Simulation summary

## gas-phase reaction TeCl2 + NH3 → TeCl(NH2) + HCl
r²SCAN-D4//PBE0-D3(BJ) results
remark: not checked against measurements
reaction enthalpy at 298 K: 32.0 kJ/mol

## gas-phase reaction AlH2(NHtBu) → AlH + tBuNH2
PBE0-D3(BJ) results
remark: not checked against measurements
reaction enthalpy at 298 K: 212.4 kJ/mol
reaction entropy at 298 K and 1 bar: 142 J/(mol K)

## the gas-phase ligand exchange SiH3N(CH3)2 + SiH2I2 → SiH3I + SiH2IN(CH3)2
ωB97M-V//ωB97X-D3(BJ) results
remark: not checked against measurements
reaction enthalpy at 298 K: -24.1 kJ/mol
Gibbs energy of reaction at 100 °C and 1 bar: -20.0 kJ/mol
Gibbs energy of reaction at 200 °C and 1 bar: -18.6 kJ/mol
Gibbs energy of reaction at 300 °C and 1 bar: -17.3 kJ/mol
Gibbs energy of reaction at 400 °C and 1 bar: -15.9 kJ/mol

## gas-phase reaction AlH2(MeCp) → AlH(MeCp) + H
PBE0-D3(BJ) results
remark: not checked against measurements
reaction enthalpy at 298 K: 317.0 kJ/mol
reaction entropy at 298 K and 1 bar: 117 J/(mol K)

## gas-phase reaction HfCp(NMe2)3 + NH3 → HfCp(NH2)(NMe2)2 + HNMe2
ωB97M-V//PBE0-D3(BJ) results
remark: not checked against measurements
reaction enthalpy at 298 K: -0.9 kJ/mol
Gibbs energy of reaction at 298 K and 1 bar: -8 kJ/mol
Gibbs energy of reaction at 500 K and 1 bar: -15 kJ/mol
Gibbs energy of reaction at 700 K and 1 bar: -22 kJ/mol

## gas-phase reaction Ta((CH3)3CN)(N(CH3)2)3 → Ta(N(CH3)2)3 + (CH3)3CN
r²SCAN-D4//PBE0-D3(BJ) results
remark: not checked against measurements; a species has a lower, rearranged form
reaction enthalpy at 298 K: 581.7 kJ/mol

## the gas-phase reaction HN(CH3)2 + SiCl(OSiH3)3 → HCl + Si(OSiH3)3(N(CH3)2), second reactant: a molecular model of a chloride; surface modeled: silica
ωB97M-V//ωB97X-D3(BJ) results
remark: not checked against measurements
reaction enthalpy at 298 K: 24.6 kJ/mol
Gibbs energy of reaction at 100 °C and 1 bar: 37.8 kJ/mol
Gibbs energy of reaction at 200 °C and 1 bar: 41.1 kJ/mol
Gibbs energy of reaction at 300 °C and 1 bar: 44.3 kJ/mol
Gibbs energy of reaction at 400 °C and 1 bar: 47.3 kJ/mol

## TiCl4 + SiF2 → Ti(SiClF2)Cl3 (insertion, gas phase)
CCSD(T)//ωB97X-D3(BJ) results
remark: the same calculation in ωB97M-V missed its lab check on transition metals' reaction enthalpies
reaction enthalpy at 298 K: -63.4 kJ/mol

## gas-phase reaction MoOF4 + SiH3OH → MoO(OSiH3)F3 + HF, second reactant: a molecular model of a lone silanol, in its smallest model; surface modeled: silica
CCSD(T)//ωB97X-D3(BJ) results
remark: not checked against measurements
reaction enthalpy at 298 K: -9.4 kJ/mol

## protonolysis reaction TiCl4 + HN(CH3)2 → Ti(N(CH3)2)Cl3 + HCl in the gas phase
CCSD(T)//ωB97X-D3(BJ) results
remark: the same calculation in ωB97M-V missed its lab check on transition metals' reaction enthalpies
reaction enthalpy at 298 K: 18.0 kJ/mol

## gas-phase reaction cyclo[C(CH2CH3)CH2CH2CHCHCH] → cyclo[C(CHCH3)CH2CHCHCHCH] + H2
PBE0-D3(BJ) results
remark: not checked against measurements
reaction enthalpy at 298 K: 113.0 kJ/mol
reaction entropy at 298 K and 1 bar: 123 J/(mol K)

## gas-phase oxidative addition Ir(MeCp) + SiH4 → IrH(MeCp)(SiH3)
CCSD(T)//ωB97X-D3(BJ) results
remark: the same calculation in ωB97M-V missed its lab check on transition metals' reaction enthalpies; strong spin-orbit coupling is left out
reaction enthalpy at 298 K: -315.1 kJ/mol